When tungsten [Im3̄m] (pure shear stress on the (123) plane in the [1̄1̄1] direction) is calculated with r²SCAN, the shortest W–W bond length at peak stress among bonds present in the unstrained crystal is 2.66 Å and the longest W–W bond length at peak stress (bonds as defined in the unstrained crystal) is 3.46 Å.